Simulation summary

Formula & Space group & System & Functional & Remark & Surface energy [J/m²] & experiment \\
\hline
γ-MoNi3(100) & - & 8.5 Å slab & r2SCAN & doubtful: it includes the strain energy of another functional's geometry & 2.48 & - \\
zinc-blende CdSe(110) & F-43m & 13.1 Å slab & LDA & - & 0.49 & - \\
trigonal WAlN2(11-20) & P3m1 & 7.4 Å slab & PBEsol & - & 1.53 & - \\
orthorhombic RhIrO4(100) & Cmmm & 6.4 Å slab & PBE & - & 1.51 & - \\
Ga5P2As2Sb & R3m & (11-20) surface, 8.1 Å film & PET-MAD-S 1.6+D3(BJ) (machine-learned potential) & - & 0.79 & - \\
hexagonal antiperovskite NaBa3N(11-20) & - & 12.5 Å slab & PBEsol & - & 0.28 & - \\
RhNiAs & P4/nmm & (100) surface, 7.1 Å film & PBEsol & - & 1.77 & - \\
SnGeO4 & I41md & (110) surface, 6.9 Å film & LDA & doubtful: it includes the strain energy of another functional's geometry & 1.36 & - \\
MgPt2Al & P21 & (001) surface, 14.9 Å film & rev-vdW-DF2 & doubtful: it includes the strain energy of another functional's geometry & 1.33 & - \\
trigonal Ga2AlBAs4(11-20) & P3m1 & 5.8 Å slab & PET-MAD-S 1.6 (machine-learned potential) & - & 0.60 & - \\
rosiaite-type SrSb2O6(10-11) & - & 7.0 Å slab & LDA & doubtful: it includes the strain energy of another functional's geometry & 1.12 & - \\
rhombohedral Si2CGe(11-20) & R3m & 10.0 Å slab & PBEsol & doubtful: the cells may differ in a second way, such as a distortion that only some of them made, so their differences needn't come from the stated change & 0.55 & - \\
orthorhombic Pb3SSe2(001) & Immm & 6.4 Å slab & LDA & doubtful: it includes the strain energy of another functional's geometry & 0.67 & - \\
trigonal Ga3PAs2(11-20) & P3m1 & 7.9 Å slab & PBEsol & - & 0.72 & - \\
tetragonal CoCuAl(110) & I4mm & 4.0 Å slab & r2SCAN & doubtful: it includes the strain energy of another functional's geometry & 1.65 & - \\
NiAs-type NiSb(10-10) & - & 3.4 Å slab & LDA & - & 1.26 & - \\
γ-TiCu & P4/nmm & (001) surface, 17.5 Å film & PBE & doubtful: it includes the strain energy of another functional's geometry & 2.49 & - \\
rhombohedral FeNiSi4(11-20) & R-3m & 5.7 Å slab & PBE & doubtful & 1.52 & - \\
monoclinic Si2GeN4(010) & P2_1/m & 6.0 Å slab & MACE-MPA-0 (machine-learned potential) & - & 2.20 & - \\
monoclinic Mn2Fe3(001) & C2/m & 13.3 Å slab & PBEsol & - & 3.07 & - \\
orthorhombic VIrO4(100) & Cmmm & 12.6 Å slab & LDA & - & 1.39 & - \\
NaCoOTe & R3m & (11-20) surface, 4.9 Å film & PBEsol & doubtful: the cells may differ in a second way, such as a distortion that only some of them made, so their differences needn't come from the stated change & 0.28 & - \\
BaTe3 & P-421m & (100) surface, 7.9 Å film & PET-MAD-S 1.6 (machine-learned potential) & - & 0.21 & - \\
MnP-type NiGe(010) & - & 6.9 Å slab & PET-OMat-S (machine-learned potential) & - & 1.36 & - \\
orthorhombic InGaAsP(010) & Pmc2_1 & 14.3 Å slab & PET-OMat-S (machine-learned potential) & - & 0.49 & - \\
rhombohedral GaAlSb2(11-20) & R3m & 8.8 Å slab & revPBE & doubtful: it includes the strain energy of another functional's geometry & 0.44 & - \\
hexagonal HfC(11-20) & P6_3mc & 9.5 Å slab & PBEsol & - & 2.14 & HfC (phase not stated): mean surface energy = 1.825 J/m² (1773 K, multiphase equilibrium) \\
monoclinic MgZn3S3Se(010) & Cm & 5.8 Å slab & TPSS & doubtful: it includes the strain energy of another functional's geometry & 0.39 & - \\
trigonal Cu2HfP2(0001) & P-3m1 & 18.3 Å slab & LDA & doubtful: it includes the strain energy of another functional's geometry & 0.81 & - \\
FeB-type HfSi(100) & - & 3.4 Å slab & LDA & doubtful: it includes the strain energy of another functional's geometry & 2.84 & - \\
trigonal CsInI2(10-10) & P-3m1 & 9.0 Å slab & PET-OMAD-S (machine-learned potential) & - & 0.08 & - \\
monoclinic Zr2TiNbN4(010) & C2/m & 6.3 Å slab & PET-MAD-S 1.6 (machine-learned potential) & - & 2.67 & - \\